Simulation summary

Crystal & Symmetry & System & Functional & Remark & Density of states within about 0.2 eV of the Fermi level [states/eV per atom] \\
\hline
(001) NbS$_{2}$ surface & I4$_{1}$/amd & 7.2 Å thin film & DFT-PBEsol & doubtful & 0.324 \\
C54 TiSi2 & Fddd & (010) surface, 8.3 Å film & DFT-PBE & - & 0.542 \\
(100) HfZrTi$_{2}$N$_{2}$ surface & Cmmm & 7.0 Å thin film & DFT-PBEsol & - & 0.695 \\
(100) PbCdTe$_{2}$ surface & Pmn2$_{1}$ & 6.8 Å thin film & DFT (LDA) & doubtful & 0.252 \\
NiGe & - & (100) film, about 8 Å thick, with Al for the outermost Ge & DFT (LDA) & doubtful & 0.578 \\
BaNi2As2 & C2/m & - & DFT-PBE & - & 0.693 \\
W2Ta & P-3m1 & (10-10) surface, 3.9 Å film & WC & - & 1.218 \\
ZrSnS$_{2}$Se$_{2}$ & Pm & - & DFT (LDA) & - & 0.198 \\